First-principles data

According to LAK on r2SCAN geometries, an In atom (bonded to 5 O; 3.89 Å from the defect) at an O vacancy (charge 0; the missing O was bonded to 1 In, 1 Ga and 1 Zn; nearest metals Ga at 1.5 Å, Zn at 1.7 Å, In at 2.1 Å, Ga at 2.8 Å and Ga at 3.3 Å) in low-density amorphous InGaZnO4 (5.53 g/cm³) (remark: such values missed their lab check, which had only other elements; a learned potential made the glass) has a quadrupole coupling constant C_Q of ¹¹⁵In of 214 MHz. At the LAK on r2SCAN geometries level, an In atom (bonded to 5 O; to 6 O without the defect; 2.55 Å from the defect) at an O vacancy holding one H (charge -1; as H on metal; the missing O was bonded to 3 In and 1 Zn; nearest metals Ga at 1.7 Å, In at 1.7 Å, In at 2.5 Å, In at 2.9 Å and Zn at 3.2 Å) in non-crystalline In–Ga–Zn oxide with [In]:[Ga]:[Zn] = 4:1:1 (remark: such values missed their lab check, which had only other elements; a learned potential made the glass; metals trap two of the electrons, and in HSE06 such forms are almost never as stable as charge +1) shows a quadrupole coupling constant C_Q of ¹¹⁵In of 397 MHz.